Calculated properties

Within r2SCAN on HSE06 geometries, a S dopant on a N site complexed with a Ge dopant on an Al site in AlN (aluminum nitride) (charge +1, spin 1/2, about Cs symmetry, nucleus: Ge with 3 N at 1.90 to 1.91 Å and 1 S at 2.34 Å, part of the defect and with the most spin) (remark: this charge is never the stable one) is found to have a ⁷³Ge quadrupolar coupling constant of 6.68 MHz and a Voronoi spin population of the atom of 0.340 electrons.
Within r2SCAN on HSE06 geometries, F at an interstitial site complexed with a Ge dopant on a Zr site in monoclinic zirconium oxide [P21/c, No. 14] (charge 0, spin 1/2, about C1 symmetry, nucleus: Ge with 4 O at 1.80 to 1.83 Å, part of the defect, 3.57 Å from the atom with the most spin) (remark: a lower, rearranged state exists) is found to have a ⁷³Ge quadrupolar coupling constant of -31.6 MHz and a Voronoi spin population of the atom of 0.000 electrons.
Within HSE06, a Ge dopant on a Si site complexed with a Ga dopant on a Si site in quartz (silicon dioxide) [P3221, No. 154] (charge 0, spin 1/2, about C1 symmetry, nucleus: Ge with 4 O at 1.71 to 1.81 Å, part of the defect, 1.81 Å from the atom with the most spin) (remark: HSE06, which gave the structure, may spread the hole too far) is found to have a ⁷³Ge quadrupolar coupling constant of -36.6 MHz, an EFG asymmetry (Vxx − Vyy)/Vzz of 0.10, a Voronoi spin population of the atom of -0.009 electrons, a s-projected spin magnetization within the atom's PAW sphere of -0.006 electrons, a Np↑ − Np↓ in the atom's PAW sphere of -0.013 electrons and an integrated d spin density inside the atomic PAW sphere of 0.004 electrons.
Within DD-PBE0 on HSE06 geometries, a Ti dopant on a Ge site in quartz-type germanium oxide (charge +1, spin 1/2, about C1 symmetry, nucleus: Ge with 4 O at 1.73 to 1.76 Å, 4.22 Å from the atom with the most spin) (remark: a lower, rearranged state exists) is found to have a ⁷³Ge quadrupolar coupling constant of -19.7 MHz and a Voronoi spin population of the atom of 0.000 electrons.